Calculated properties

formula; system; method; remark; initial-state contribution to the O 1s binding energy shift from the average over O atoms in the defect-free film [eV]; initial-state ΔBE(O 1s) vs. the same atom without the defect [eV]
amorphous indium gallium zinc oxide with an atomic ratio of In:Ga:Zn = 1:1:4; "O atom (bonded to 1 In, 1 Ga and 2 Zn; to 2 In, 1 Ga and 1 Zn without the defect; 2.93 Å from the defect) at an O vacancy holding one H (charge -1; as H on metal; the missing O was bonded to 1 Ga and 3 Zn; nearest metals Ga at 1.7 Å, Zn at 2.0 Å, Zn at 2.5 Å, Zn at 2.6 Å and Zn at 3.3 Å)"; DFT-r2SCAN; "not checked against measurements; a learned potential made the glass; it may ionize in a larger cell; metals trap two of the electrons, and in HSE06 such forms are almost never as stable as charge +1; includes a lasting rearrangement of the glass; without the cell's charged background, about 0.2 eV higher per unit of positive charge; with the core hole its sign may differ"; 0.25; -0.36
amorphous In-Ga oxide (In:Ga = 1:1); "O atom (bonded to 2 In and 1 Ga; 2.87 Å from the defect) at an O vacancy holding one H (charge +1; as H on metal; the missing O was bonded to 1 In and 2 Ga; nearest metals Ga at 1.7 Å, In at 2.2 Å, Ga at 2.8 Å, In at 3.4 Å and Ga at 3.6 Å)"; DFT-r2SCAN; "not checked against measurements; a learned potential made the glass; includes a lasting rearrangement of the glass; without the cell's charged background, about 0.2 eV higher per unit of positive charge; with the core hole its sign may differ"; 0.15; 0.11
InGaZnO4 quenched into the amorphous state at 270 K ps⁻¹; "O atom (neighbours Ga at 1.85 Å (which has 4 O), Ga at 1.95 Å (5 O), Zn at 2.10 Å (4 O), In at 2.24 Å (5 O); 2.92 Å from the defect) at an O vacancy (charge +2; the missing O was bonded to 2 In and 1 Ga; nearest metals In at 2.6 Å, In at 2.6 Å, Zn at 2.8 Å, In at 2.9 Å and Ga at 3.1 Å)"; DFT-r2SCAN; "not checked against measurements; a learned potential made the glass; without the cell's charged background, about 0.2 eV higher per unit of positive charge; with the core hole its sign may differ"; 1.30; 0.64
amorphous indium gallium zinc oxide with an atomic ratio of In:Ga:Zn = 10:1:1; "O atom (bonded to 3 In and 1 Zn; 3.72 Å from the defect) at interstitial H (charge +1; as a hydroxyl; nearest metals Ga at 2.4 Å, In at 2.6 Å, In at 2.9 Å, In at 3.1 Å and In at 3.3 Å)"; DFT-r2SCAN; "not checked against measurements; a learned potential made the glass; includes a lasting rearrangement of the glass; without the cell's charged background, about 0.2 eV higher per unit of positive charge; with the core hole its sign may differ"; 0.43; 0.07